Computed values

4H-SiC, Ti_Si–N_i pair, 4H polytype, charge +2, Cs symmetry, local vibrational mode: the only one, mainly a stretch of C-N / HSE06 at r²SCAN's lattice / harmonic wavenumber 1629 cm^-1
α-cristobalite SiO2(101) with 4.9 single silanols per nm², band of the bend of CH bonded to two C (mixed with the C-C stretch of CH bonded to two C; O-C stretch of CH3 bonded to O; the 3rd highest in wavenumber of 8 such; one mode per cell) at the reacting site after the step O-H* + SiPh(OMe)3 → O-SiPh(OMe)2* + MeOH, 1.6 nm² cell / PBEsol (remark: such values missed their lab check in r2SCAN+rVV10; another conformer than in r2SCAN+rVV10; the product may have lower forms) / harmonic wavenumber 1070 cm^-1
amorphous InGaZnO4 with 6.9 OH/nm², band of the Ga-O stretch of OH bonded to Ga and Hf (one mode per cell) at the reacting site after the step O-H* + HfCl4 → O-HfCl3* + HCl, computational cell 1.2 nm² in area / rev-vdW-DF2 (remark: such values missed their lab check in r2SCAN+rVV10; one small patch, and a learned potential made the glass; the product may have lower forms) / harmonic wavenumber 483 cm^-1
Ru(0001) with hcp-site O at one-quarter-monolayer coverage in a (2×2) arrangement, band of the Hf-Cl stretch of Cl bonded to Hf (one mode per cell) at the reacting site after the step HfCl4 → HfCl3* + Cl*, computational cell 1.0 nm² in area / rev-vdW-DF2 (remark: such values missed their lab check in r2SCAN+rVV10; the product may have lower forms) / harmonic wavenumber 352 cm^-1